DFT results

Q: What does PBE0-D3(BJ)/SMD//B3LYP-D4 with 12 explicit outer waters give for the aqueous equilibrium [Ir(H2O)6]³⁺ + C6H4N3⁻ ⇌ [Ir(C6H5N3)(OH)(H2O)4]²⁺ + H2O (ligand, in any protonation state: benzotriazole) (remark: the same calculation in ωB97M-V/SMD missed its lab check; the method's mean absolute error on like measurements is 3.3 log units)?
A: The log10 of the complex formation constant at 25 °C is 15.4.

Q: What does harmonic transition-state theory on RPBE//rev-vdW-DF2 give for Si₂H₆* → SiH₃SiH₂* + H* over Si-terminated Mo₃Si(110) in the presence of 3.0 CO per nm² (supercell area of 1.35 nm²) (remark: an adsorbate has partly split; the saddle has no imaginary mode on a rigid slab)?
A: The log10 of the rate constant of the forward reaction in s⁻¹ at 200 °C is 12.3, the log10 of the rate constant of the forward reaction in s⁻¹ at 300 °C is 12.4, the log10 of the rate constant of the forward reaction in s⁻¹ at 400 °C is 12.4 and the log10 of the reverse rate coefficient in s⁻¹ per surface site at 300 °C, for unit coverages of the reacting species is 9.8.

Q: What does rev-vdW-DF2 give for Pt(111) with one Pt atom 2.3 Å below the surface replaced by Rh (remark: this method missed its lab check on pure metals)?
A: The reaction energy ΔE for host + Rh(s) → Rh-substituted host + Pt(s) is -0.04 eV and the energy of segregation from the corresponding site 4.6 Å deep to this site (negative if favorable) is 0.00 eV.

Task: estimate the r2SCAN meta-GGA result for a Zn atom (bonded to 4 O; 3.91 Å from the defect) at an O vacancy (charge 0; the missing O was bonded to 4 Zn; nearest metals Zn at 1.4 Å, Zn at 1.6 Å, Zn at 1.7 Å, Zn at 2.3 Å and Zn at 3.1 Å) in In-Zn-O in the amorphous phase (In:Zn at. ratio 1:2) (remark: not checked against measurements; a learned potential made the glass; with the core hole its sign may differ).
Answer: initial-state contribution to the Zn 1s binding energy shift from the average over Zn atoms in the defect-free film -0.01 eV and initial-state ΔBE(Zn 1s) vs. the same atom without the defect 0.04 eV